rhombohedral W6ThS8 (R-3) by r2SCAN => bulk modulus B 110 GPa
tetragonal Mn4Li3As4 (P-42m) by r2SCAN => bulk modulus B 40 GPa
cubic silicon monotelluride (SiTe) (Fm-3m) by r²SCAN+rVV10 => bulk modulus B 57 GPa
rhombohedral Ti4ZrC5 (R-3m) by r2SCAN => bulk modulus B 252 GPa
tetragonal Bi5Pb2In5Ta3 (P4/nmm) by PBEsol => bulk modulus B 48 GPa
tetragonal RhSc6N4 (I4/mmm) by r2SCAN => bulk modulus B 169 GPa
TlAg2Ga3Al4S12 (P21) by r2SCAN => bulk modulus B 36 GPa
hexagonal GaNi (P6/mmm) by r2SCAN => bulk modulus B 147 GPa
monoclinic HfCrSbO6 (P21/c) by r²SCAN+U => bulk modulus B 197 GPa
orthorhombic W3O7N (Amm2) by r2SCAN => bulk modulus B 211 GPa
tetragonal palladium sulfide (PdS) (P42/mmc) by r²SCAN+rVV10 => bulk modulus B 115 GPa
hexagonal scandium monoxide (ScO) (P63/mmc) by PBEsol => bulk modulus B 189 GPa
hexagonal BeTi2B3 (P6/mmm) by r2SCAN => bulk modulus B 220 GPa
cubic SrCsH3 (Pm-3m) by r2SCAN => bulk modulus B 21 GPa
rhombohedral zirconium diiodide (ZrI2) (R-3m) by r²SCAN+rVV10 => bulk modulus B 30 GPa
trigonal Zn2CaOS2 (P3m1) by r2SCAN => bulk modulus B 77 GPa